r2SCAN predicts that H on O's site in a stack of amorphous HfO2 between TiN(001) electrodes (N = 8.6×10¹³ cm⁻², 1.8 Å from the electrode's outermost plane at interface 1, site with 2 Hf and 1 Ti bonds) (remark: one site in one model; not checked against measurements) has a ΔE_f at the gate-electrode Fermi level, H2 and O2 molecules as references of 5.14 eV. RPBE//r2SCAN+rVV10 predicts that the reaction Ga(C2H5)3(g) + H* → Ga(C2H5)2* + C2H6(g) (exchange with a surface group; the molecule's C atom bonds to the surface group's H atom, and the rest of the molecule stays on the surface) at a surface N atom on H-covered InN(000-1) (H on three top atoms in four, 1.30 nm² cell) (remark: not checked against measurements) has an activation barrier relative to the adsorbed state of 1.29 eV, a saddle-point energy relative to the separated reactants of 1.05 eV and an energy barrier of the reverse surface reaction, from adsorbed products of 1.13 eV. DD-RSH-CAM gives the point defect Ca_{Sb} in orthorhombic Sb2S3 (Wyckoff position 4c, coordinated by 6 S at an average distance of 2.84 Å) a nearest-neighbour Ca–S distance, charge state +1 of 2.79 angstrom, a magnitude of the Ca displacement from its lattice site for defect charge +1 of 0.71 angstrom, a nearest-neighbour Ca–S distance, charge state -1 of 2.82 angstrom and a magnitude of the Ca displacement from its lattice site for defect charge -1 of 0.40 angstrom. r2SCAN predicts that decohesion at a (10-10) layer of silicon atoms substituting for nitrogen in AlN (P6_3mc) (wurtzite, 1.62 Si atoms/nm² (1 per 4 primitive surface cells), charge-neutral supercell, cleaved across an interlayer spacing of 1.79 Å, both faces terminated by Al and N) has a traction at a rigid opening displacement of 0.25 Å of 34.2 GPa, a traction at a rigid opening displacement of 0.45 Å of 39.8 GPa, a traction at a rigid opening displacement of 0.65 Å of 37.5 GPa, a traction at a rigid opening displacement of 0.9 Å of 30.6 GPa, a traction at a rigid opening displacement of 1.4 Å of 16.2 GPa and a traction at a rigid opening displacement of 2.2 Å of 4.91 GPa. ωB97X-D3(BJ) predicts that the gas-phase oxidative addition Rh(Me-amd)(CO)2 + N2H4 → Rh(Me-amd)(NH2)2(CO)2 (Me-amd: N,N'-dimethylacetamidinate) has a ΔS_rxn at 298 K and 1 bar of -164.8 J/(mol K) and a ZPE contribution to the enthalpy of reaction of -2.6 kJ/mol. r2SCAN on HSE06 geometries gives In on Ga's site next to Zn on Ga's site in wurtzite GaN (P63mc) (charge 0, spin 1/2, about Cs symmetry, nucleus: Zn with 4 N at 1.98 to 2.13 Å, part of the defect, 2.13 Å from the atom with the most spin) (remark: the isotropic part lacks core polarization) an isotropic hyperfine coupling constant of ⁶⁷Zn of -31.7 MHz and an axial hyperfine parameter b(⁶⁷Zn) (where A∥ = a + 2b) of 5.70 MHz. r2SCAN+rVV10 predicts that (0001)-oriented wurtzite-type Al0.86Sc0.14N between N-terminated WN(0001) electrodes at zero bias (abrupt-interface single-domain slab with 8 cation planes, minority cations forming ordered zigzag chains, film lattice imposed in plane on NiAs-type WN) (remark: this method missed its lab check; an electrode reconstructed; includes any change in the interface's bonding) has an electron barrier with polarization pointing away from the electrode minus that with it pointing toward the electrode of -0.33 eV and a λ_eff of -0.012 angstrom. PBE0-D3(BJ)/SMD//B3LYP-D4 predicts that the aqueous cleavage of the Si-O bond of Si(OSiH3)3-OH (a cluster model of SiO2) by water (helped by H2SO4) (3 further explicit waters, etchant at 1 mol/L, its parts already together, associative path) (remark: this method missed its lab check; the change with temperature is unreliable) has a log10 of the per-bond transition state theory rate in s⁻¹ at 80 °C with 1 M preformed etchant complex of -0.6 and a log10 of the per-bond transition state theory rate in s⁻¹ at 160 °C with 1 M preformed etchant complex of 0.2. DD-PBE0 on r2SCAN geometries predicts that an interstitial Ni impurity in hydrogenated silicon carbonitride dielectric (amorphous SiCN:H, [H] = 21 at.%) (E_F at midgap) (remark: not checked against measurements; the glass is a bond-switching model; the guest binds to a flaw of the glass in some cells) has a most stable charge state of 0.00 e. rev-vdW-DF2 on r2SCAN+rVV10 geometries predicts that the reaction Se-Se + H2O → Se-OH + H-Se of one molecule with one Se-Se bond in amorphous As2Se3 (at one 2.36 Å bond picked for a low transition state, with the attacked Se bonded to 1 Se and 1 As, and the leaving Se to 1 Se and 1 As at an angle of 99° to the bond) (remark: not checked against measurements; a learned potential made the glass) has an energy of the molecular precursor state relative to the gas-phase molecule plus the empty glass of -0.17 eV. HSE06 predicts that the (Ca_{Hf} + N_{O}) complex in monoclinic HfO2 (P2_1/c) (charge 0, spin 1/2, on the O site with 3 Hf at a mean 2.08 Å, about C1 symmetry, nucleus: O with 4 Hf at 2.15 to 2.27 Å, 3.6 Å from the atom with the most spin) has a smallest-magnitude principal value of the ¹⁷O hyperfine tensor of -1.75 MHz, a ¹⁷O HFC principal value A_ii (second largest in magnitude) of -1.81 MHz, a ¹⁷O principal hyperfine coupling constant (largest in magnitude) of -4.48 MHz and a core correction A_1c to the ¹⁷O Fermi-contact hyperfine coupling of 0.56 MHz. HSE06 on r2SCAN geometries gives an O atom (bonded to 2 In and 1 Ga; 3.78 Å from the defect) at an O vacancy holding two H (charge 0; as two H on metals; the missing O was bonded to 2 In and 2 Zn; nearest metals Zn at 1.8 Å, In at 2.2 Å, In at 2.4 Å, Zn at 2.6 Å and Ga at 3.3 Å) in amorphous multicomponent oxide with In, Ga and Zn cations in a mole ratio of 1:1:2 (remark: such values missed their lab check; a learned potential made the glass; the sign means little, as η is near 1) a NQCC C_Q for ¹⁷O of 4.33 MHz.